Compound  Case  Method  Remark  Result
zinc(II) oxide  vacancy–Ga complex (V_Zn–Ga_Zn), charge +1, spin 1, about Cs symmetry, nucleus: O with 3 Zn at 2.00 to 2.01 Å, with the most spin, mean of 2 alike  r²SCAN on HSE06 geometries  -  quadrupole coupling eQVzz/h of ¹⁷O -7.05 MHz; net spin on the atom (in its Voronoi cell) 0.581 electrons
gas-phase reaction Al(NEt2)3 → AlH(NEt2)2 + EtN=CHMe  -  ωB97M-V//PBE0-D3(BJ)  not checked against measurements  activation enthalpy at 298 K (one step) 153.8 kJ/mol; Gibbs energy of activation at 298 K and 1 bar (one step) 156 kJ/mol; Gibbs energy of activation at 500 K and 1 bar (one step) 157 kJ/mol; Gibbs energy of activation at 700 K and 1 bar (one step) 158 kJ/mol